DFT results

| compound | space group | system | method | remark | result |
|---|---|---|---|---|---|
| surface-fluorinated monoclinic HfO2(001) bearing 7.6 bridging fluorine atoms per square nanometer | - | C atom (bonded to 3 H and C) of intact adsorbed EtOH, coverage 0.95 per nm² | r2SCAN ΔSCF on r2SCAN+rVV10 geometries | not checked against measurements; one of several forms of this termination; the surface is metastable, as it has a lower form | core-level C 1s binding-energy shift (relative to C bonded to 3 H and C in gaseous EtOH) 0.22 eV; initial-state part of the C 1s shift (relative to C bonded to 3 H and C in gaseous EtOH) 1.19 eV; final-state (screening) part of the C 1s shift (relative to C bonded to 3 H and C in gaseous EtOH) -0.97 eV |
| nitrided SiO2 on the (0001) and (000-1) faces of 4H-SiC | - | C atom (bonded to 3 Si at 1.80 to 1.85 Å; 1.6 Å from the defect's centre; 0.9 Å into the 4H-SiC from the interface at the C face (000-1) of 4H-SiC) at interstitial H (charge -1; 0.5 Å into the amorphous SiO2 from the interface at the C face (000-1) of 4H-SiC) in a stack | r2SCAN ΔSCF on HSE06 geometries | atoms' shifts narrowly missed their lab check; one small model of the interface; its carriers may lie in a trap of the stack's own; the H stays a proton, with its electrons on the stack's own atoms | core-level C 1s binding-energy shift (relative to the same atom without the defect) -3.73 eV |
| hydroxyl-covered (0001) face of alpha-Al2O3 bearing 15.3 bridged OH groups per square nanometre | - | C atom (bonded to 2 H, O and C; one of 5 alike) of intact adsorbed Nb(OEt)5, coverage 0.73 per nm² | HSE06 ΔSCF on r2SCAN+rVV10 geometries | not checked against measurements | core-level C 1s binding-energy shift (relative to C bonded to 2 H, O and C in gaseous Nb(OEt)5) -0.86 eV |
| amorphous InGaZnO4 surface with OH at an areal density of 6.9 nm⁻² | - | C atom (in C4H12N2Zr; bonded to 3 H and N; one of 4 alike) of the adsorbed product of the step O-H* + O-Zr(NMe2)3* → (O)2Zr(NMe2)2* + HNMe2 (earlier: Zr(NMe2)4 binds at O-H and loses NMe2 as HNMe2), coverage 0.86 per nm² | PBEsol ΔSCF on r2SCAN+rVV10 geometries | not checked against measurements; one small patch, and a learned potential made the glass; the surface is metastable, as it has a lower form; the product may have lower forms | core-level C 1s binding-energy shift (relative to C bonded to 3 H and N in gaseous Zr(NMe2)4, a mean over 8 such atoms) -0.85 eV |
| bare (110) face of GaAs | - | C atom (bonded to H and 2 C; C-C 1.38 to 1.43 Å) of intact adsorbed Pt(MeCp)Me3, coverage 0.74 per nm² | r2SCAN ΔSCF on r2SCAN+rVV10 geometries | not checked against measurements; partly dissociated, with a bond stretched by over 18% | core-level C 1s binding-energy shift (relative to C bonded to H, 2 C and Pt in gaseous Pt(MeCp)Me3, 1.41, 1.43 and 2.33 Å from its heavy neighbours) -1.23 eV; initial-state part of the C 1s shift (relative to C bonded to H, 2 C and Pt in gaseous Pt(MeCp)Me3, 1.41, 1.43 and 2.33 Å from its heavy neighbours) 0.36 eV; final-state (screening) part of the C 1s shift (relative to C bonded to H, 2 C and Pt in gaseous Pt(MeCp)Me3, 1.41, 1.43 and 2.33 Å from its heavy neighbours) -1.59 eV |
| AlN(0001), with three F for every four top Al atoms | - | C atom (bonded to 3 H and C; C-C 1.55 Å) of intact adsorbed ZnEt2, coverage 1.00 per nm² | HSE06 ΔSCF on r2SCAN+rVV10 geometries | not checked against measurements; the slab has an unscreened polarization field; at best metastable, as a reacted form is lower; a bond of the surface opens | core-level C 1s binding-energy shift (relative to C bonded to 3 H and C in gaseous ZnEt2) 1.12 eV |
| a-Si3N4 surface at coverages of 4.3 nm⁻² for NH2 and 4.3 nm⁻² for NH | - | C atom (in a molecule with no bond to the surface; bonded to 3 H and N; one of 4 alike) of intact adsorbed SiMe2(NMe2)2, coverage 0.86 per nm² | PBEsol ΔSCF on r2SCAN+rVV10 geometries | not checked against measurements; one small patch, and a learned potential made the glass; the surface is metastable, as it has a lower form | core-level C 1s binding-energy shift (relative to C bonded to 3 H and N in gaseous SiMe2(NMe2)2) -1.05 eV |
| monoclinic ZrO2 | P21/c | C on O's site next to Nb on Zr's site, charge +3, on the O site with 3 Zr at 2.05 to 2.16 Å, atom: C with 2 O at 1.49 to 1.50 Å, 1 Nb at 2.03 Å and 2 Zr at 2.41 to 2.81 Å, part of the defect | r2SCAN ΔSCF | such values missed their lab check; less sure, as charge may have moved towards the hole | core-level C 1s binding-energy shift (relative to interstitial C at charge +4) -5.83 eV; final-state (screening) part of the C 1s shift (relative to interstitial C at charge +4) -0.99 eV |
| diamond (C) | - | S_C–S_C complex, charge +2, atom: C with 3 C at 1.52 to 1.54 Å and 1 S at 1.68 Å, 1.7 Å from the defect | PBEsol ΔSCF on r2SCAN geometries | such values missed their lab check; one k-point can split like atoms by about 0.3 eV | core-level C 1s binding-energy shift (relative to the perfect crystal) 2.43 eV |
| bare (100) face of TiN | - | C atom (in C5H5Ni; bonded to H, 2 C and Ni; one of 5 alike) of reacted NiCp2 (split into C5H5Ni (on N) and C5H5 (on Ti)), coverage 0.86 per nm² | r2SCAN ΔSCF on r2SCAN+rVV10 geometries | not checked against measurements; other products may be lower | core-level C 1s binding-energy shift (relative to C bonded to 4 H in gaseous CH4, after adding the adsorbate-free surface's work function) -3.24 eV; initial-state part of the C 1s shift (relative to C bonded to 4 H in gaseous CH4, after adding the adsorbate-free surface's work function) 0.40 eV; final-state (screening) part of the C 1s shift (relative to C bonded to 4 H in gaseous CH4, after adding the adsorbate-free surface's work function) -3.64 eV |
| hydroxylated anatase TiO2(001), with 4.7 terminal OH per nm² | - | C atom (bonded to H and 2 C) of intact adsorbed acetylacetone (enol), coverage 0.78 per nm² | PBEsol ΔSCF on r2SCAN+rVV10 geometries | not checked against measurements; the real surface's full reconstruction is left out | core-level C 1s binding-energy shift (relative to C bonded to H and 2 C in gaseous Hacac) 0.11 eV |
| 4H-SiC(0001) with an overlayer of Al2O3 | - | C atom (bonded to 1 F at 1.48 Å and 3 Si at 1.88 to 1.90 Å; bonded to the added F; 1.1 Å into the 4H-SiC from the interface at the C face (000-1) of 4H-SiC) at a C dangling bond (backed by three Si) with added F (charge 0; 0.4 Å into the 4H-SiC from the interface at the C face (000-1) of 4H-SiC) in a stack | PBEsol ΔSCF on HSE06 geometries | atoms' shifts narrowly missed their lab check; one small model of the interface; includes a wider rearrangement of the stack | core-level C 1s binding-energy shift (relative to the mean line inside the 4H-SiC without the defect) 2.27 eV; initial-state part of the C 1s shift (relative to the mean line inside the 4H-SiC without the defect) 1.95 eV; final-state (screening) part of the C 1s shift (relative to the mean line inside the 4H-SiC without the defect) 0.32 eV |
| α-cristobalite SiO2(101) surface with 4.9 single silanol groups per nm² | - | C atom (in a molecule with no bond to the surface; bonded to H, C and 2 Co) of intact adsorbed dicobalt hexacarbonyl tert-butylacetylene, coverage 0.61 per nm² | PBEsol ΔSCF on r2SCAN+rVV10 geometries | not checked against measurements | core-level C 1s binding-energy shift (relative to C bonded to H, C and 2 Co in gaseous CCTBA) -0.53 eV |
| clean Ta(110) | - | C atom (bonded to H, N and C, and to Ta of the surface; C-N 1.40 Å, C-C 1.43 Å, C-surface Ta 2.27 Å) of intact adsorbed pyridine, coverage 0.81 per nm² | PBEsol ΔSCF on r2SCAN+rVV10 geometries | not checked against measurements | core-level C 1s binding-energy shift (relative to C bonded to H, N and C in gaseous pyridine, after adding the adsorbate-free surface's work function) -1.24 eV |
| clean hexagonal La2O3(0001) | - | C atom (in C2H5S; bonded to 3 H and C) of reacted EtSH (split into C2H5S (on La) and H (on O)), coverage 0.83 per nm² | PBEsol ΔSCF on r2SCAN+rVV10 geometries | not checked against measurements; other products may be lower; a little less sure, as it converged slowly | core-level C 1s binding-energy shift (relative to C bonded to 3 H and C in gaseous EtSH) -1.47 eV |
| Ge(100)-(2×1) with the dangling bond of every dimer atom saturated by one Cl | - | C atom (in C8H24HfN4; bonded to 3 H and N; C-N 1.45 Å; one of 6 alike) of reacted Hf(NMe2)4 (turned into C8H24ClHfN4 (with Cl from the slab, on Ge)), coverage 0.78 per nm² | r2SCAN ΔSCF on r2SCAN+rVV10 geometries | not checked against measurements; other products may be lower | core-level C 1s binding-energy shift (relative to C bonded to 3 H and N in gaseous Hf(NMe2)4, a mean over 8 such atoms) -0.17 eV; initial-state part of the C 1s shift (relative to C bonded to 3 H and N in gaseous Hf(NMe2)4, a mean over 8 such atoms) 0.86 eV; final-state (screening) part of the C 1s shift (relative to C bonded to 3 H and N in gaseous Hf(NMe2)4, a mean over 8 such atoms) -1.03 eV |
| hydroxylated rutile SnO2(110) (OH_t 4.7 nm⁻², OH_br 4.7 nm⁻²) | - | C atom (in C2H8NOSn; bonded to 3 H and N; one of 2 alike) of the adsorbed product of the step (O)2Sn(NMe2)2* + H2O → (O)2Sn(NMe2)(OH)* + HNMe2 (earlier: Sn(NMe2)4 binds at O-H and loses NMe2 as HNMe2, then the grafted group loses NMe2 as HNMe2 to another O-H), coverage 0.78 per nm² | r2SCAN ΔSCF on r2SCAN+rVV10 geometries | not checked against measurements; one NMe2 had taken a further hydrogen beforehand, which the equation doesn't show; the product may have lower forms | core-level C 1s binding-energy shift (relative to C bonded to 3 H and N in gaseous Sn(NMe2)4) 0.33 eV; initial-state part of the C 1s shift (relative to C bonded to 3 H and N in gaseous Sn(NMe2)4) 1.09 eV; final-state (screening) part of the C 1s shift (relative to C bonded to 3 H and N in gaseous Sn(NMe2)4) -0.76 eV |
| Ru(0001), with a quarter layer of O in hcp hollows (2×2) | - | C atom (bonded to H, 2 C and Ru; one of 4 alike) of intact adsorbed tricarbonyl(1,3-cyclohexadiene)ruthenium, coverage 0.99 per nm² | r2SCAN ΔSCF on r2SCAN+rVV10 geometries | not checked against measurements | core-level C 1s binding-energy shift (relative to C bonded to H, 2 C and Ru in gaseous Ru(chd)(CO)3, a mean over 4 such atoms, after adding the adsorbate-free surface's work function) -1.39 eV; initial-state part of the C 1s shift (relative to C bonded to H, 2 C and Ru in gaseous Ru(chd)(CO)3, a mean over 4 such atoms, after adding the adsorbate-free surface's work function) 0.76 eV; final-state (screening) part of the C 1s shift (relative to C bonded to H, 2 C and Ru in gaseous Ru(chd)(CO)3, a mean over 4 such atoms, after adding the adsorbate-free surface's work function) -2.15 eV |
| clean W(110) | - | C atom (in CH3N; bonded to 3 H and N) of the adsorbed product of the step NMe2* → NMe* + CH3* (earlier: NMe2 is adsorbed alone), coverage 0.88 per nm² | RPBE ΔSCF on r2SCAN+rVV10 geometries | not checked against measurements; the product may have lower forms | core-level C 1s binding-energy shift (relative to C bonded to 3 H and N in gaseous HNMe2, after adding the adsorbate-free surface's work function) -1.43 eV |
| Si(100)-(2×1) with the dangling bond of every dimer atom saturated by one F | - | C atom (bonded to 3 H and N; C-N 1.45 Å; one of 4 alike) of intact adsorbed ZrCp(NMe2)3, coverage 0.85 per nm² | PBEsol ΔSCF on r2SCAN+rVV10 geometries | not checked against measurements; at best metastable, as a reacted form is lower | core-level C 1s binding-energy shift (relative to C bonded to 3 H and N in gaseous ZrCp(NMe2)3) 0.62 eV |
| OH/H-terminated Si0.5Ge0.5(100) (OH on Si and H on Ge of each dimer, alternating sides along the row) | - | C atom (in C2H5; bonded to 2 H and C, and to Si of the surface) of reacted ZnEt2 (split into C2H5Zn (on Ge and O) and C2H5 (on Si)), coverage 0.82 per nm² | HSE06 ΔSCF on r2SCAN+rVV10 geometries | not checked against measurements; one random arrangement of the alloy; other products may be lower | core-level C 1s binding-energy shift (relative to C bonded to 2 H, C and Zn in gaseous ZnEt2) -0.98 eV |
| clean Al(111) | - | C atom (bonded to 2 F and C, and to Al of the surface; one of 2 alike) of intact adsorbed hexafluorobutadiene, coverage 0.91 per nm² | PBEsol ΔSCF on r2SCAN+rVV10 geometries | not checked against measurements; at best metastable, as a reacted form is lower | core-level C 1s binding-energy shift (relative to C bonded to 2 F and C in gaseous C4F6, after adding the adsorbate-free surface's work function) -4.11 eV |
| bare θ-TaN(0001), ending in Ta | - | C atom (in C2H3O; bonded to O and C, and to 3 Ta of the surface) of reacted acetic acid (split into C2H3O (on Ta), O (on Ta) and H (on Ta)), coverage 1.12 per nm² | RPBE ΔSCF on r2SCAN+rVV10 geometries | not checked against measurements; the surface is metastable, as it has a lower form; other products may be lower | core-level C 1s binding-energy shift (relative to C bonded to 2 O and C in gaseous AcOH, after adding the adsorbate-free surface's work function) -5.08 eV |
| 4H-SiC | - | Al_Si–H_i complex, 4H polytype, charge 0, on the Si site with 4 C at 1.88 to 1.89 Å, atom: C with 1 H at 1.10 Å and 3 Si at 1.88 to 1.89 Å, 1.1 Å from the defect | r2SCAN ΔSCF | such values missed their lab check; it made C-H's shift too negative | core-level C 1s binding-energy shift (relative to the same site in the perfect crystal) 0.65 eV; core-level C 1s binding-energy shift (relative to the mean over C's sites in the perfect crystal) 0.68 eV |
| bare Cu(111) | - | C atom (in C2H5N; bonded to 2 H and N) of the adsorbed product of the step NMe2* → MeN=CH2* + H* (earlier: NMe2 is adsorbed alone), coverage 1.14 per nm² | PBEsol ΔSCF on r2SCAN+rVV10 geometries | not checked against measurements; the product may have lower forms | core-level C 1s binding-energy shift (relative to C bonded to 3 H and N in gaseous HNMe2, after adding the adsorbate-free surface's work function) -1.52 eV |
| bare Ir(111) | - | C atom (in C5H4; bonded to H and 2 C, and to Ir of the surface; C-C 1.42 to 1.48 Å, C-surface Ir 2.32 Å; one of 2 alike) of the adsorbed product of the step C5H5* → C5H4* + H* (earlier: Cp is adsorbed alone), coverage 0.98 per nm² | r2SCAN ΔSCF on r2SCAN+rVV10 geometries | not checked against measurements; the product may have lower forms | core-level C 1s binding-energy shift (relative to C bonded to H and 2 C in gaseous CpH, C-C 1.35 to 1.46 Å, after adding the adsorbate-free surface's work function) -0.56 eV; initial-state part of the C 1s shift (relative to C bonded to H and 2 C in gaseous CpH, C-C 1.35 to 1.46 Å, after adding the adsorbate-free surface's work function) 2.61 eV; final-state (screening) part of the C 1s shift (relative to C bonded to H and 2 C in gaseous CpH, C-C 1.35 to 1.46 Å, after adding the adsorbate-free surface's work function) -3.17 eV |
| bare (110) face of InP | - | C atom (bonded to 3 F and C; one of 2 alike) of intact adsorbed hexafluoroacetylacetone (enol), coverage 0.68 per nm² | HSE06 ΔSCF on r2SCAN+rVV10 geometries | not checked against measurements; less sure, as electrons probably drifted into a level that the hole pulls down | core-level C 1s binding-energy shift (relative to C bonded to 3 F and C in gaseous Hhfac, a mean over 2 such atoms) -2.31 eV |
| half-monolayer (2×1) phase of O in triply coordinated sites on Mo(110) | - | C atom (in C12H10Co2O6; bonded to O and Co; one of 5 alike) of reacted dicobalt hexacarbonyl tert-butylacetylene (rearranged), coverage 0.55 per nm² | r2SCAN ΔSCF on r2SCAN+rVV10 geometries | not checked against measurements; other products may be lower | core-level C 1s binding-energy shift (relative to C bonded to O and Co in gaseous CCTBA, a mean over 6 such atoms, after adding the adsorbate-free surface's work function) -1.43 eV; initial-state part of the C 1s shift (relative to C bonded to O and Co in gaseous CCTBA, a mean over 6 such atoms, after adding the adsorbate-free surface's work function) 0.66 eV; final-state (screening) part of the C 1s shift (relative to C bonded to O and Co in gaseous CCTBA, a mean over 6 such atoms, after adding the adsorbate-free surface's work function) -2.09 eV |
| fluorinated wurtzite ZnO(10-10) slab, 11.9 F per nm² | - | C atom (bonded to 3 H and Si; one of 2 alike) of intact adsorbed SiMe2(NMe2)2, coverage 0.75 per nm² | HSE06 ΔSCF on r2SCAN+rVV10 geometries | not checked against measurements; the surface is metastable, as it has a lower form; a bond of the surface opens | core-level C 1s binding-energy shift (relative to C bonded to 3 H and Si in gaseous SiMe2(NMe2)2) 1.49 eV |
| clean NiSi(010) (Pnma setting, b the shortest axis) | - | C atom (bonded to O and Cr, and to Si and Ni of the surface) of intact adsorbed Cr(CO)6, coverage 0.89 per nm² | r2SCAN ΔSCF on r2SCAN+rVV10 geometries | not checked against measurements; the thin slab distorts; the surface is metastable, as it has a lower form; at best metastable, as a reacted form is lower | core-level C 1s binding-energy shift (relative to C bonded to O and Cr in gaseous Cr(CO)6, after adding the adsorbate-free surface's work function) -4.49 eV; initial-state part of the C 1s shift (relative to C bonded to O and Cr in gaseous Cr(CO)6, after adding the adsorbate-free surface's work function) -0.85 eV; final-state (screening) part of the C 1s shift (relative to C bonded to O and Cr in gaseous Cr(CO)6, after adding the adsorbate-free surface's work function) -3.64 eV |
| hydroxylated cubic bixbyite In2O3(111) (3.4 bridging OH/nm²) | - | C atom (in C12H33HfN4; bonded to 3 H and C; one of 4 alike) of reacted Hf(NEtMe)4 (turned into C12H33HfN4 (with H from the slab, on O)), coverage 0.56 per nm² | HSE06 ΔSCF on r2SCAN+rVV10 geometries | not checked against measurements; other products may be lower | core-level C 1s binding-energy shift (relative to C bonded to 3 H and C in gaseous Hf(NEtMe)4) -0.67 eV |